Task: estimate the r2SCAN result for a Mg-for-Ga substitution in ZnInGaO$_4$ [#160] (ordered cell, defect charge -1).
Answer: distance from Mg to O (the 3 nearest O) 1.99 Å, stretching force constant between Mg and O (the 3 nearest O) 5.1 eV/Å², distance from Mg to O (the 4th nearest O) 2.02 Å, stretching force constant between Mg and O (the 4th nearest O) 3.8 eV/Å², distance from Mg to O (the 5th nearest O) 2.05 Å and stretching force constant between Mg and O (the 5th nearest O) 3.2 eV/Å²

Task: estimate the r2SCAN result for Mg on In's site in bixbyite In2O3 [Ia-3] (C2-symmetric In site, charge -1).
Answer: distance from Mg to O (the 2 nearest O) 2.09 Å, stretching force constant between Mg and O (the 2 nearest O) 2.0 eV/Å², distance from Mg to O (the 3rd to 4th nearest O) 2.19 Å, stretching force constant between Mg and O (the 3rd to 4th nearest O) 0.2 eV/Å², distance from Mg to O (the 5th to 6th nearest O) 2.21 Å and stretching force constant between Mg and O (the 5th to 6th nearest O) 0.0 eV/Å²

Task: estimate the r2SCAN result for a Mg-for-Be substitution in bromellite (BeO) (charge-neutral).
Answer: distance from Mg to O (the 3 nearest O) 1.85 Å, stretching force constant between Mg and O (the 3 nearest O) 13.1 eV/Å², distance from Mg to O (the 4th nearest O) 1.88 Å and stretching force constant between Mg and O (the 4th nearest O) 11.5 eV/Å²